Calculated properties

1. fluorinated α-Al2O3(0001), with 15.3 bridging F per nm², then modified (O replaced by 2 F: 1.5 per nm²), recoil ejection of AlF2 from the surface, AlF2 recoiling as a unit along the outward normal, bound to the surface by 3 Al–F bonds, its Al initially 1.10 Å below the uppermost atom, 1.37 nm² supercell at 0 K: DFT (r2SCAN) mean length of its Al–F bonds with the surface prior to the kick 1.87 Å, average length of the Al-F bonds within the group before the kick 1.66 Å, group Bader charge q_Bader before recoil 0.85 e, net atomic charge from Bader analysis of the Al atom about to be kicked 2.53 e, avg. Bader charge (bonded F neighbors, pre-kick) -0.86 e